Calculated properties

1. Pb6S5Se (C2/m), (100) slab, d_slab = 6.4 Å: HSE06 calculated Eg (direct) 0.935 eV